First-principles data

At the r2SCAN+rVV10 level, tetragonal P42/nmc ZrO₂ with Ge and Ti substituting 6.25% and 6.25% of the cations, respectively (zero external stress, random alloy modelled by one Zr₂₈Ge₂Ti₂O₆₄ SQS) shows an ECN of O of 3.0 and a mean O bond length of 2.087 angstrom.
According to r2SCAN molecular dynamics, the recoil ejection of Hf from the surface of Br-modified a-HfO₂ (O → 2 Br, 2.5 per nm²), initially bare (0 K, 1.19 nm² cell, one trajectory: Hf kicked outward along the normal with 12.24 eV, 3 Hf-O and 4 Hf-Br bonds to the surface, 1.62 Å below the topmost atom) (remark: may be off, as the trajectory didn't conserve energy well; a learned potential made the glass) has a potential energy change at 15.48 fs of 1.95 eV, a potential energy change at 32.93 fs of 5.07 eV, a potential energy change at 53.93 fs of 6.86 eV, a potential energy change at 86.93 fs of 7.97 eV, a potential energy change at 143.93 fs of 7.64 eV and a potential energy change at 275.92 fs of 8.74 eV.
At the r2SCAN level, an interstitial copper atom paired with a substitutional zinc impurity (Cuᵢ–Zn_Si) in c-elemental silicon (net magnetization 1 μB (q = 0), 0 μB (q = -1)) (remark: such energies were too low in their lab check) shows a photon energy of vertical emission on electron capture at charge 0, if radiative of 0.51 eV, a vertical optical transition energy for electron ionization at q = -1 of 0.59 eV, a photon energy of vertical emission on hole capture at charge -1, if radiative of 0.18 eV and a vertical photoionisation energy for hole release from charge state 0 of 0.27 eV.
According to r2SCAN+rVV10, the band of the umbrella of CH3 bonded to Si (2 modes per cell) at the reacting site after the step O-H* + SiMe3(NC4H8) → O-SiMe2(NC4H8)* + CH4 on low-cristobalite SiO₂(101) (single-silanol coverage: 4.9 nm⁻²) (slab model with a cell area of 1.6 nm²) (remark: such values missed their lab check in r2SCAN+rVV10; the product may have lower forms) has an intensity-weighted ⟨ν̃_harm⟩ of 1275 cm-1 and a harmonic wavenumber with deuterium substituted for hydrogen of 1013 cm-1.
At the RPBE//rev-vdW-DF2 level, the reaction SiH3CH3* → SiH2CH3* + H* on Si-terminated tetragonal MoSi2(112) precovered with 3.6 (Cp) per nm² (periodic surface cell of 1.65 square nanometres) (remark: the layer rearranges into a higher form than its reference, and a lower one may exist; the search may have missed a lower arrangement of the layer; the clean surface's cell may differ in width; it binds differently on the clean surface) shows a difference in gas-referenced transition-state energy between the covered and clean surfaces (covered − clean) of 1.20 eV.
At the RPBE level, RuSi in Pm-3m (in shear on (123) along [-1-11], other stresses relaxed) shows a true (Cauchy) shear stress when sheared by 1.4% of 1.58 GPa, a true (Cauchy) shear stress when sheared by 3.5% of 4.09 GPa, a true (Cauchy) shear stress when sheared by 7% of 8.60 GPa, a true (Cauchy) shear stress when sheared by 10.5% of 12.7 GPa and a true (Cauchy) shear stress when sheared by 14% of 15.2 GPa.
At the r2SCAN level, silicon on the nitrogen site paired with aluminum on the silicon site (SiN–AlSi) in β-trisilicon tetranitride (on N bonded to 3 Si at 1.73 Å on average, magnetization 0 μB per cell at charge 0 and 1 μB per cell at charge -1, not the lowest-energy form at charge -1) (remark: one charge is never the lowest (negative U); the pair isn't bound at some charges; such values missed their lab check) shows an E(q = 0, R_eq of q = -1) − E(q = 0, R_eq of q = 0) of 1.18 eV, a Huang–Rhys factor S for relaxation in charge state 0 from the geometry of charge state -1 of 21, a ħω_eff, charge state q = 0, along the 0/-1 configuration coordinate of 49 meV, an E(q = -1, R_eq of q = 0) − E(q = -1, R_eq of q = -1) of 1.33 eV, a Huang–Rhys factor S for relaxation in charge state -1 from the geometry of charge state 0 of 41 and a ħω_eff, charge state q = -1, along the 0/-1 configuration coordinate of 29 meV.
According to binary-encounter-Bethe (BEB) theory on G0W0 levels//ωB97X-D3(BJ), gaseous Si(nBu)Cl2 (name: butyldichlorosilicon) (remark: not checked against measurements) has a total electron ionization cross section at 70 eV of 21.7 Å², a total electron ionization cross section at 100 eV of 20.7 Å², a total electron ionization cross section at 200 eV of 16.0 Å², a total electron ionization cross section at 500 eV of 9.15 Å² and a total electron ionization cross section at 1000 eV of 5.49 Å².